Calculated properties

LaCu(CO3)2 (space group Pbcn), spin-restricted | r2SCAN+rVV10 | crystallographic density Dx 4.38 g/cm^3 | cohesive energy 6.06 eV per atom
VFe3Al4 (space group I4/mmm) | DFT (r2SCAN) | crystallographic density Dx 5.10 g/cm^3 | cohesive energy 4.34 eV per atom | total density of states (TDOS) at EF 0.382 per eV per atom
rutile nickel dioxide, spin-restricted | DFT (r2SCAN) | crystallographic density Dx 5.80 g/cm^3 | cohesive energy 4.20 eV per atom | total density of states (TDOS) at EF 0.861 per eV per atom
Be8SiC5 (space group P-4m2) | DFT (r2SCAN) | crystallographic density Dx 2.63 g/cm^3 | formation energy with respect to competing phases 39 meV atom⁻¹ | cohesive energy 5.48 eV per atom